Within HSE06, Ga23In8IrO48 (#1) is found to have a net moment of 0.00 μB/atom.